DFT results

monoclinic HfO2 [P21/c], Ca on Hf's site next to interstitial Cu, charge 0, spin 1/2, about C1 symmetry, nucleus: O with 1 Cu at 1.94 Å and 3 Hf at 2.15 to 2.21 Å, 1.94 Å from the atom with the most spin | HSE06 | isotropic part of the ¹⁷O hyperfine tensor -41.7 MHz | anisotropic ¹⁷O hyperfine coupling constant b (A∥ = a + 2b) -15.4 MHz | electric quadrupole interaction constant eQV_zz/h of O-17 -3.07 MHz | EFG asymmetry parameter η 0.88 | atomic spin population (Voronoi partitioning) 0.084 electrons | s-projected spin magnetization within the atom's PAW sphere 0.005 electrons
HfO$_{4}$Zr [Pc], complex of Al at the Hf position and interstitial H, polar orthorhombic phase, Hf and Zr in alternate (001) planes, charge +1, spin 1/2, about C1 symmetry, nucleus: O with 2 Zr at 2.13 to 2.33 Å and 2 Hf at 2.17 to 2.22 Å, 2.75 Å from the atom with the most spin | PBEsol on HSE06 geometries (remark: a lower, rearranged state exists) | isotropic part of the ¹⁷O hyperfine tensor -2.15 MHz | anisotropic ¹⁷O hyperfine coupling constant b (A∥ = a + 2b) -3.42 MHz | electric quadrupole interaction constant eQV_zz/h of O-17 -1.36 MHz | atomic spin population (Voronoi partitioning) 0.019 electrons
alpha-Al2O3 [R-3c], Ge on Al's site next to La on Al's site, charge 0, spin 1/2, about C1 symmetry, nucleus: O with 3 Al at 1.87 to 2.00 Å and 1 Ge at 2.15 Å, 2.15 Å from the atom with the most spin | PBEsol on HSE06 geometries (remark: this charge is never the stable one) | isotropic part of the ¹⁷O hyperfine tensor -42.9 MHz | anisotropic ¹⁷O hyperfine coupling constant b (A∥ = a + 2b) -9.01 MHz | electric quadrupole interaction constant eQV_zz/h of O-17 2.09 MHz | atomic spin population (Voronoi partitioning) 0.058 electrons
monoclinic O$_{2}$Zr, In at the Zr position, charge +1, spin 1, about C1 symmetry, nucleus: O with 2 Zr at 2.08 to 2.13 Å and 1 O at 2.32 Å, 2.98 Å from the atom with the most spin | HSE06 (remark: a lower, rearranged state exists) | isotropic part of the ¹⁷O hyperfine tensor -23.8 MHz | anisotropic ¹⁷O hyperfine coupling constant b (A∥ = a + 2b) -50.0 MHz | electric quadrupole interaction constant eQV_zz/h of O-17 -11.8 MHz | EFG asymmetry parameter η 0.27 | atomic spin population (Voronoi partitioning) 0.649 electrons | s-projected spin magnetization within the atom's PAW sphere 0.011 electrons